We ran r2SCAN+rVV10 on the band of the bend of CH bonded to two C and Ru (the 6th highest in wavenumber of 7 such; 2 modes per cell) at the reacting site after the step aniline → NHPh* + H* (aniline dissociates at a bond to H) on pristine Ru(0001) slab (1.0 nm² cell) (remark: not checked against measurements; the product may have lower forms) and found that its infrared intensity (per cell, field normal to the surface) is 0.1 km/mol.

We ran r2SCAN+rVV10 on the band of the bend of OH bonded to Si (mixed with the Si-O stretch of OH bonded to Si; motion of the slab's own bonds; 2 modes per cell) at the reacting site before the step O-HfI3* + H → O-HfI2* + HI (earlier: HfI4 binds at O-H and loses I as HI) on (101)-oriented alpha-cristobalite SiO2 with 4.9 Q3 Si-OH surface sites per nm² (1.6 nm² cell) (remark: not checked against measurements; less sure, as it couples to atoms that were held) and found that its infrared intensity (per cell, field normal to the surface) is 69 km/mol.

We ran rev-vdW-DF2 on the band of the B-F stretch of F bonded to B and Mo (one mode per cell) at the reacting site before the step F* + BF2* → BF3 (earlier: BF3 dissociates at its bond to F) on pristine Mo(110) slab (1.1 nm² cell) (remark: not checked against measurements) and found that its infrared intensity (per cell, field normal to the surface) is 39 km/mol.

We ran r2SCAN+rVV10 on the band of the O-H stretch of OH bonded to Ga (5 modes per cell) at the reacting site before the step O-H* + MoO2Cl2 → O-MoO2Cl* + HCl on OH/H-terminated GaAs(110) (one OH on each surface Ga, one H on each surface As) (1.4 nm² cell) (remark: not checked against measurements) and found that its infrared intensity (per cell, field normal to the surface) is 49 km/mol.

When the band of the bend of NH bonded to two Si (the highest in wavenumber of 3 such; one mode per cell) at the reacting site after the step N-H* + Si(nPr)Cl3 → N-Si(nPr)Cl2* + HCl on (0001) face of beta-Si3N4 carrying 6.0 NH2 sites and 6.0 NH sites per nm² (1.5 nm² cell) is calculated with r2SCAN+rVV10 (remark: not checked against measurements; the product may have lower forms), the infrared intensity (per cell, field normal to the surface) is 92 km/mol.

We ran rev-vdW-DF2 on the band of the Si-O stretch of O bonded to three Hf and Si (mixed with the Hf-O stretch of O bonded to Hf and Si; one mode per cell) at the reacting site after the step O-H* + Si(nPr)Cl3 → O-Si(nPr)Cl2* + HCl on hydroxylated m-HfO2(-111) with 2.3 terminal and 2.3 bridging OH groups per nm² (1.3 nm² cell) (remark: not checked against measurements; the product may have lower forms) and found that its infrared intensity (per cell, field normal to the surface) is 61 km/mol.

We ran DFT-PBEsol on the band of the wag of NH2 bonded to Si (2 modes per cell) at the reacting site after the step N-H* + HfCl4 → N-HfCl3* + HCl on (NH2 + H)/Si(100)-(2×1) with one pair on every dimer and all pairs oriented alike along the row (1.2 nm² cell) (remark: not checked against measurements; the product may have lower forms; rough, from few k-points) and found that its infrared intensity (per cell, summed over both in-plane directions) is 180 km/mol.

When the band of the O-H stretch of OH bonded to Al and In (one mode per cell) at the reacting site before the step O-H* + O-AlMe2* → (O)2AlMe* + CH4 (earlier: AlMe3 monomer binds at O-H and loses Me as CH4) on amorphous InGaZnO4 with 6.9 OH/nm² (1.2 nm² cell) is calculated with rev-vdW-DF2 (remark: not checked against measurements; one small patch, and a learned potential made the glass), the infrared intensity (per cell, field normal to the surface) is 17 km/mol.

We ran rev-vdW-DF2 on the band of the twist of NH2 bonded to Al and Hf (mixed with the wag of NH2 bonded to Al and Hf; one mode per cell) at the reacting site before the step N-H* + N-Hf(NH2)3* → (N)2Hf(NH2)2* + NH3 (earlier: HfCl4 binds at N-H and loses Cl as HCl, then NH3 replaces the grafted group's Cl with NH2, releasing HCl (three times)) on NH2/H-terminated AlN(10-10) (one NH2 on each surface Al, one H on each surface N) (0.9 nm² cell) (remark: not checked against measurements) and found that its infrared intensity (per cell, field normal to the surface) is 6.7 km/mol.

When the band of the bend of OH bonded to Hf and two La (the highest in wavenumber of 4 such; one mode per cell) at the reacting site after the step O-HfCl3* + H2O → O-HfCl2(OH)* + HCl (earlier: HfCl4 binds at O-H and loses Cl as HCl) on hydroxylated hexagonal La2O3(0001), with 10.0 OH per nm² (1.2 nm² cell) is calculated with rev-vdW-DF2 (remark: not checked against measurements; one of several forms of this termination; the product may have lower forms), the infrared intensity (per cell, field normal to the surface) is 75 km/mol.

When the band of the bend of OH bonded to two Al (the 5th highest in wavenumber of 7 such; 2 modes per cell) at the reacting site before the step O-H* + (O)2MoF4* → (O)3MoF3* + HF (earlier: MoF6 binds at O-H and loses F as HF, then the grafted group loses F as HF to another O-H) on hydroxylated α-Al2O3(0001) with a bridging OH density of 15.3 nm⁻² (1.4 nm² cell) is calculated with DFT-PBEsol (remark: not checked against measurements; less sure, as it couples to atoms that were held; rough, from few k-points), the infrared intensity (per cell, summed over both in-plane directions) is 520 km/mol.

When the band of the Ir-H stretch of IrH bonded to 9 Ir (one mode per cell) at the reacting site before the step Br* + H* → HBr (earlier: HBr dissociates at a bond to H) on pristine Ir(111) slab (1.0 nm² cell) is calculated with rev-vdW-DF2 (remark: not checked against measurements), the infrared intensity (per cell, field normal to the surface) is 0.6 km/mol.

We ran DFT-PBEsol on the band of the rock of CH2 bonded to C and two Rh (one mode per cell) at the reacting site before the step Et* + H* → C2H6 (earlier: C2H6 dissociates at a bond to H) on bare Rh(111) (1.0 nm² cell) (remark: not checked against measurements) and found that its infrared intensity (per cell, field normal to the surface) is 0.1 km/mol.